r2SCAN+rVV10 predicts that the (110) face of HfRhNiSn in F-43m, cubic (6.7 Å film) has a calculated band gap of 0.00 eV.